polar Pca2₁ phase of ZrO2 with 18.8 cat.% Ho and compensating vacancies on 4.69% of O sites, zero external stress, random alloy modelled by one Zr26Ho6O61 SQS by HSE06 on r2SCAN+rVV10 geometries (remark: not checked against measurements; the polar phase is strongly distorted; a more distorted form of the stress-free polar phase is lower; 4f levels left out) -> theoretical band gap (counting any defect levels) 5.02 eV
monolayer WS2 on a polar monolayer of α-In2Se3, √7×√7 on 2×2 cells, rotated by 19°, the polar layer strained to fit, the polar layer's dipole away from WS2, which lies on its sixfold side by r2SCAN+rVV10 (remark: not checked against measurements) -> theoretical band gap 0.35 eV